{"compound": "HoTcSi", "space_group": "#62", "method": "r2SCAN", "ρ_calc [g/cm3]": 9.00, "DOS at EF [per eV per atom]": 0.424}
{"compound": "Zn3AsI3", "space_group": "Cmc21", "method": "r2SCAN", "ρ_calc [g/cm3]": 4.96, "ΔE vs. competing phases [meV atom⁻¹]": 6, "cohesive energy [eV atom⁻¹]": 2.12}
{"compound": "hexagonal Nb5Ge3", "method": "r2SCAN", "ρ_calc [g/cm3]": 8.37, "ΔE vs. competing phases [meV atom⁻¹]": 78, "cohesive energy [eV atom⁻¹]": 5.95, "DOS at EF [per eV per atom]": 0.54, "lab value": "Nb5Ge3 (W5Si3 type, I4/mcm): density 8.55 g/cm³ (X-ray density)"}
{"compound": "CaPt2Ge2", "space_group": "#139", "system": "spin-unpolarized", "method": "r2SCAN+rVV10", "ρ_calc [g/cm3]": 10.21, "cohesive energy [eV atom⁻¹]": 5.28, "DOS at EF [per eV per atom]": 0.47}
{"compound": "Ba5Ta2O10", "space_group": "Cm", "method": "r2SCAN", "ρ_calc [g/cm3]": 7.21, "cohesive energy [eV atom⁻¹]": 6.37}
{"compound": "Hf4Ge5Sb3", "space_group": "#99", "method": "r2SCAN", "ρ_calc [g/cm3]": 9.87, "ΔE vs. competing phases [meV atom⁻¹]": 50, "cohesive energy [eV atom⁻¹]": 4.83, "DOS at EF [per eV per atom]": 0.36}
{"compound": "Hf3WC4", "space_group": "Pm-3m", "method": "PBEsol", "ρ_calc [g/cm3]": 13.76, "DOS at EF [per eV per atom]": 0.30}
{"compound": "L12 Pt3In", "space_group": "#221", "method": "r2SCAN", "ρ_calc [g/cm3]": 17.97, "ΔE vs. competing phases [meV atom⁻¹]": -51, "cohesive energy [eV atom⁻¹]": 5.29, "DOS at EF [per eV per atom]": 0.78, "lab value": "density 18.33 g/cm³ (yixunite)"}
{"compound": "BaBe3O4", "space_group": "#146", "method": "r2SCAN", "ρ_calc [g/cm3]": 4.33, "cohesive energy [eV atom⁻¹]": 5.96}
{"compound": "TlSnCl3", "space_group": "#62", "method": "r2SCAN+rVV10", "ρ_calc [g/cm3]": 4.79, "ΔE vs. competing phases [meV atom⁻¹]": 39, "cohesive energy [eV atom⁻¹]": 3.15}
{"compound": "V9Pt", "space_group": "#166", "method": "PBE", "ρ_calc [g/cm3]": 8.01, "ΔE vs. competing phases [meV atom⁻¹]": 24, "cohesive energy [eV atom⁻¹]": 5.57, "DOS at EF [per eV per atom]": 1.03}
{"compound": "BiCd2GaO6", "space_group": "#146", "method": "r2SCAN", "ρ_calc [g/cm3]": 7.85, "ΔE vs. competing phases [meV atom⁻¹]": 50, "cohesive energy [eV atom⁻¹]": 3.73}
{"compound": "Rb2CdSiO4", "space_group": "#20", "method": "r2SCAN", "ρ_calc [g/cm3]": 4.75, "ΔE vs. competing phases [meV atom⁻¹]": -11, "cohesive energy [eV atom⁻¹]": 4.52}
{"compound": "YPt", "space_group": "Pm-3m", "method": "PBE", "ρ_calc [g/cm3]": 11.00, "ΔE vs. competing phases [meV atom⁻¹]": 68, "cohesive energy [eV atom⁻¹]": 6.06, "DOS at EF [per eV per atom]": 0.54}
{"compound": "AgAlS2", "space_group": "#156", "method": "r2SCAN", "ρ_calc [g/cm3]": 4.50, "ΔE vs. competing phases [meV atom⁻¹]": 74, "cohesive energy [eV atom⁻¹]": 3.93, "lab value": "AgAlS2 (chalcopyrite, I-42d): density 3.94 g/cm³"}
{"compound": "BaSrNi2O6", "space_group": "#187", "method": "r2SCAN+U", "ρ_calc [g/cm3]": 5.78, "ΔE vs. competing phases [meV atom⁻¹]": 14}
{"compound": "CsSrPd4", "space_group": "#216", "method": "r2SCAN", "ρ_calc [g/cm3]": 8.46, "cohesive energy [eV atom⁻¹]": 3.42, "DOS at EF [per eV per atom]": 0.513}
{"compound": "HfNi2Ge2", "space_group": "#139", "method": "r2SCAN", "ρ_calc [g/cm3]": 10.14, "ΔE vs. competing phases [meV atom⁻¹]": 109, "cohesive energy [eV atom⁻¹]": 5.16, "DOS at EF [per eV per atom]": 0.48}
{"compound": "LiIr2Zn", "space_group": "#164", "method": "r2SCAN", "ρ_calc [g/cm3]": 13.90, "ΔE vs. competing phases [meV atom⁻¹]": 97, "cohesive energy [eV atom⁻¹]": 4.51, "DOS at EF [per eV per atom]": 0.66}
{"compound": "Mg3BN3", "space_group": "#176", "method": "r2SCAN+rVV10", "ρ_calc [g/cm3]": 2.98, "ΔE vs. competing phases [meV atom⁻¹]": 31, "cohesive energy [eV atom⁻¹]": 4.79, "lab value": "Mg3BN3 (tetragonal, high-pressure phase): density 2.8 g/cm³ (calculated from lattice parameters)"}
{"compound": "Ir2PdPt2", "space_group": "I4/mmm", "method": "r2SCAN", "ρ_calc [g/cm3]": 19.81, "cohesive energy [eV atom⁻¹]": 5.95, "DOS at EF [per eV per atom]": 1.033}
{"compound": "ZrCuSi2", "space_group": "#129", "method": "r2SCAN", "ρ_calc [g/cm3]": 5.66, "ΔE vs. competing phases [meV atom⁻¹]": 23, "cohesive energy [eV atom⁻¹]": 5.27, "DOS at EF [per eV per atom]": 0.36}
{"compound": "MgNiSi", "space_group": "#62", "method": "r2SCAN", "ρ_calc [g/cm3]": 4.45, "ΔE vs. competing phases [meV atom⁻¹]": 35, "cohesive energy [eV atom⁻¹]": 4.07, "DOS at EF [per eV per atom]": 0.34}
{"compound": "BaSrIr4", "space_group": "#216", "method": "PBE", "ρ_calc [g/cm3]": 13.75, "ΔE vs. competing phases [meV atom⁻¹]": 3, "cohesive energy [eV atom⁻¹]": 5.62, "DOS at EF [per eV per atom]": 1.33}
{"compound": "PbMg(BO3)2", "space_group": "#148", "method": "r2SCAN+rVV10", "ρ_calc [g/cm3]": 5.78, "ΔE vs. competing phases [meV atom⁻¹]": -19, "cohesive energy [eV atom⁻¹]": 5.76}
{"compound": "LiMgBO3", "space_group": "#15", "method": "r2SCAN", "ρ_calc [g/cm3]": 2.64, "ΔE vs. competing phases [meV atom⁻¹]": -8, "cohesive energy [eV atom⁻¹]": 5.71}
{"compound": "MgAl6SiC4O4", "space_group": "F-43m", "method": "r2SCAN", "ρ_calc [g/cm3]": 3.05, "ΔE vs. competing phases [meV atom⁻¹]": 69, "cohesive energy [eV atom⁻¹]": 5.85}
{"compound": "LiYTe2", "space_group": "#164", "method": "r2SCAN+rVV10", "ρ_calc [g/cm3]": 5.12, "ΔE vs. competing phases [meV atom⁻¹]": -39, "cohesive energy [eV atom⁻¹]": 4.27}
{"compound": "Sr2P2O7", "space_group": "#15", "method": "r2SCAN+rVV10", "ρ_calc [g/cm3]": 4.07, "ΔE vs. competing phases [meV atom⁻¹]": -10, "cohesive energy [eV atom⁻¹]": 5.88, "lab value": "Sr2P2O7 (α, Pna21): density 3.65 g/cm³ (X-ray)"}
{"compound": "YCuAs2", "space_group": "#129", "method": "r2SCAN", "ρ_calc [g/cm3]": 6.72, "ΔE vs. competing phases [meV atom⁻¹]": -23, "cohesive energy [eV atom⁻¹]": 4.37, "DOS at EF [per eV per atom]": 0.19}
{"compound": "Y2BiO2", "space_group": "#139", "method": "r2SCAN+rVV10", "ρ_calc [g/cm3]": 6.98, "ΔE vs. competing phases [meV atom⁻¹]": -71, "cohesive energy [eV atom⁻¹]": 6.38, "DOS at EF [per eV per atom]": 0.12}
{"compound": "Li4CaCdO4", "space_group": "#164", "method": "r2SCAN", "ρ_calc [g/cm3]": 3.96, "cohesive energy [eV atom⁻¹]": 4.15}